First-principles data

Q: What does ωB97M-V//r²SCAN+rVV10 give for SiH3Cl on OH/H-terminated Si(100)-(2×1), one of each per dimer, with the OH groups all on one side of the dimer row (associative (non-dissociative) adsorption at 0.85 nm⁻²) (remark: not checked against measurements)?
A: The adsorption energy E_ads (negative = exothermic) is -0.46 eV.

Task: estimate the rev-vdW-DF2 result for the reaction MoO2(acac)2* + O* → MoO2(acac)* + CH3C(O)2CHC(CH3)O* on Mo(321) (acac: acetylacetonate) (remark: this method missed its lab check; the barrier may be far too high, as the path may not begin at the reactant's lowest pose; only an estimate, as no saddle converged).
Answer: Ea relative to separately adsorbed reactants 2.16 eV

Q: What does a mean-field microkinetic model on optB88-vdW//rev-vdW-DF2 (worse than guessing on published processes) give for Rh thermal ALD process [RhCl(PF3)2]2/H2O on Rh(111) (doses: 10 Pa for 2 s then 100 Pa for 10 s, with 5 s purges) (remark: this model missed its lab check; no growth of Rh; that may be false, as this functional puts deposition too far uphill)?
A: The net GPC (Rh, 100 °C) is 0.00 atoms/nm².

Task: estimate the LAK on r²SCAN geometries result for an In atom (with a share of the trapped electrons; neighbours O at 2.12, 2.13, 2.13 and 2.14 Å; nearest metal In at 2.89 Å; 2.88 Å from the defect) at interstitial H (charge -1; as a hydroxyl; nearest metals Zn at 2.4 Å, Zn at 2.4 Å, Ga at 2.5 Å, Zn at 2.6 Å and Ga at 2.8 Å) in amorphous In-Ga-Zn oxide (In:Ga:Zn = 4:2:3) (remark: such values missed their lab check, which had only other elements; a learned potential made the glass; it may ionize in a larger cell; metals trap two of the electrons, and in HSE06 such forms are almost never as stable as charge +1).
Answer: nuclear quadrupole interaction constant C_Q(¹¹⁵In) 223 MHz and asymmetry parameter of the nuclear quadrupole interaction 0.45

Q: What does HSE06 on r²SCAN geometries give for an O atom (bonded to 2 In and 1 Zn; 2.91 Å from the defect) at an O vacancy (charge 0; the missing O was bonded to 2 In, 1 Ga and 1 Zn; nearest metals In at 1.8 Å, Zn at 1.9 Å, Ga at 2.2 Å, In at 2.7 Å and Zn at 3.2 Å) in amorphous InGaZnO4 (remark: such values missed their lab check; a learned potential made the glass)?
A: The C_Q (e²qQ/h) of ¹⁷O is 5.56 MHz.

Task: estimate the r²SCAN+rVV10 result for P42/nmc-phase HfO2 whose cation sites are 6.25% Sr and whose O sites are 3.12% vacant, the vacancies compensating the dopant (epitaxial constraint: polar phase (001), biaxial strain 0%, orientation of lowest energy for this phase, 1 SQS, Hf30Sr2O62) (remark: not checked against measurements; the tetragonal cell is distorted, and is tetragonal only on average).
Answer: ε∞ (mean) 4.62

Task: estimate the r²SCAN+rVV10//rev-vdW-DF2 result for the (10-10) Ti5Si3 surface (P63/mcm, #193) (outer planes as cut: Ti2/Ti2Si2/Ti2/Ti2 at depths of 0.0/1.6/3.2/3.8 Å) (remark: not checked against measurements).
Answer: surface energy σ (at mid-range chemical potentials) 2.97 J/m2

Task: estimate the LAK + Boltzmann transport with a constant mean free path result for Y5Ge3 (P63/mcm, #193) (cell and coordinates from the r²SCAN meta-GGA) (remark: the same calculation in r2SCAN missed its lab check).
Answer: effective carrier density derived from the magnitude of the averaged Hall coefficient at 295 K 0.434 ×10²² cm⁻³ and Hall mobility at 295 K normalized to a 1 nm mean free path 3.32 cm² V⁻¹ s⁻¹

Q: What does RPBE give for O at the Σ9 (111)/(-1-15)[1-10] asymmetric tilt grain boundary in fcc Cu (GB solute coverage = 1.0 atoms nm⁻²) (remark: the same calculation in r2SCAN missed its lab check; a lower structure may exist)?
A: The min. E_seg, E(most stable segregation site) − E(most stable site in bulk Cu) is -0.72 eV.

Q: What does scalar-relativistic LDA give for an isolated pair of neutral Ca and Cd atoms (lowest electronic state found, head-on collision, by centre-of-mass energy) (remark: not checked against measurements)?
A: The apsis of the collision at 1000 eV is 0.595 angstrom and the apsis of the collision at 3000 eV is 0.4051 angstrom.

Task: estimate the transition-state theory on ωB97M-V//r²SCAN+rVV10 result for the reaction O-H* + RuCpEt(CO)2 → O-RuEt(CO)2* + CpH (RuCpEt(CO)2 = dicarbonyl(cyclopentadienyl)(ethyl)ruthenium) at a full inhibitor layer of (dimethylamino)trimethylsilane (bound by SiMe3(NMe2) + H* → SiC3H9* + C2H7N; 2.8 per nm²), less one molecule per cell, on amorphous SiO2 with 4.1 OH per nm² (1.45 nm² cell, gas at 10 Pa) (remark: not checked against measurements; one patch of a glass that a learned potential made; the slab has a lower form; with estimated vibrations).
Answer: kB T² d ln k/dT for the reaction from the adsorbed state at 250 °C 1.89 eV, base-10 logarithm of the unimolecular rate constant from the adsorbed state in s⁻¹ at 250 °C -5.6, lg(k_rev/s⁻¹), T = 250 °C 7.2, Arrhenius-form activation energy for release of the gaseous product from the surface at 250 °C 1.07 eV, lg(k_des/s⁻¹) for gaseous product desorption, T = 250 °C 6.3 and log10 of the reaction probability per surface collision at 250 °C -18.2

Task: estimate the CCSD(T)//ωB97X-D3(BJ) result for the gas-phase ion-pair formation e⁻ + TeMe → Te⁻ + CH3⁺ + e⁻ (remark: not checked against measurements).
Answer: thermodynamic threshold (T = 0 K) 10.13 eV

Q: What does r²SCAN+rVV10//rev-vdW-DF2 give for NH2NH on Mo/N-terminated β-Mo2N(001) (remark: the same calculation in rev-vdW-DF2 missed its lab check)?
A: The formation energy ΔEf with respect to gaseous NH3 and H2 is -0.03 eV.

Task: estimate the r²SCAN+rVV10 result for a shorted capacitor of polar (Pca21) Hf0.5Zr0.5O2 (111) between Si-ended CoSi2(111) electrodes (6 cation planes thick, ordered alloy, fluorite-type CoSi2 strained to fit the film, abrupt single-domain model, polarization counted from cubic fluorite) (remark: not checked against measurements).
Answer: out-of-plane electric field E_film (negative if opposed to the polarization P) 0.0 MV/cm

Q: What does binary-encounter-Bethe (BEB) theory on Hartree-Fock orbitals with an ωB97M-V threshold give for gaseous GaCl3(C2H4) (name: trichloro(ethylene)gallium) (remark: not checked against measurements)?
A: The ⟨σ_ion v⟩ for Maxwellian electrons at kT_e = 2 eV is 2.2e-16 m³/s, the ⟨σ_ion v⟩ for Maxwellian electrons at kT_e = 3 eV is 2.4e-15 m³/s, the ⟨σ_ion v⟩ for Maxwellian electrons at kT_e = 5 eV is 1.9e-14 m³/s and the ⟨σ_ion v⟩ for Maxwellian electrons at kT_e = 10 eV is 1.1e-13 m³/s.

Task: estimate the rev-vdW-DF2 result for the reaction Ti(CH3CH(CH3)O)3(CH3C(CH3)O)* → Ti(CH3CH(CH3)O)3* + CH3C(CH3)O* on Si-terminated C49-TiSi2(021) (axes a < c < b) (remark: this method missed its lab check; the barrier may be too low, as DFT didn't follow the whole path).
Answer: activation energy (Ea) relative to the adsorbed reactant state 1.34 eV